When the SiH3I–NiSi(010) adsorption system (nickel/silicon surface termination, Miller indices in the b < a < c setting) is calculated with rev-vdW-DF2 (remark: some starts fell apart, so it may be short-lived), the shortest bond from adsorbate Si to surface Ni is 2.24 Å, the shortest bond from adsorbate H to surface Ni is 1.60 Å, the shortest bond from adsorbate I to surface Si is 2.99 Å, the longest Si-H bond length within the adsorbate is 1.73 Å and the Si-I bond length within the adsorbate is 2.60 Å.